r2SCAN predicts that a Zn atom (bonded to 3 O; 3.86 Å from the defect) at an O vacancy (charge 0; the missing O was bonded to 1 In, 1 Ga and 1 Zn; nearest metals In at 1.5 Å, Zn at 1.7 Å, Ga at 2.7 Å, Zn at 2.9 Å and Zn at 3.5 Å) in underdense amorphous InGaZnO4 of density 4.75 g/cm³ (remark: such values missed their lab check; a learned potential made the glass; includes a lasting rearrangement of the glass) has a zinc-67 quadrupolar coupling C_Q of 57.8 MHz and an electric field gradient asymmetry parameter of 0.07.